Computed values

Crystal  Symmetry  Theory  Result
As₃BiY₄  P6₃/mmc  r2SCAN+rVV10  interband ε_2 at 3 eV 10; interband ε_2 at 5 eV 9.3
Ga₃NiRu₂  Cmmm  r2SCAN  interband ε_2 at 3 eV 12; interband ε_2 at 5 eV 5.9
InPt₅Sn  P4/mmm  r2SCAN  interband ε_2 at 3 eV 11; interband ε_2 at 5 eV 6.7
LaY4  I4/m  r2SCAN  interband ε_2 at 3 eV 9.7; interband ε_2 at 5 eV 2.9
AuNbSe2  P63/mmc  r2SCAN  interband ε_2 at 3 eV 11; interband ε_2 at 5 eV 12
Cr₂Ta  Fd3̄m  r2SCAN  interband ε_2 at 0.5 eV 52; interband ε_2 at 0.75 eV 28; interband ε_2 at 1 eV 22; interband ε_2 at 1.25 eV 29; interband ε_2 at 1.5 eV 33; interband ε_2 at 2 eV 48
Bi₂CaPd  P4/nmm  r2SCAN+rVV10  interband ε_2 at 0.5 eV 97; interband ε_2 at 0.75 eV 71; interband ε_2 at 1 eV 34; interband ε_2 at 1.25 eV 23; interband ε_2 at 1.5 eV 18; interband ε_2 at 2 eV 7.8
Bi₄NiPt  P2/m  r2SCAN+rVV10  interband ε_2 at 0.5 eV 105; interband ε_2 at 0.75 eV 46; interband ε_2 at 1 eV 31; interband ε_2 at 1.25 eV 25; interband ε_2 at 1.5 eV 21; interband ε_2 at 2 eV 24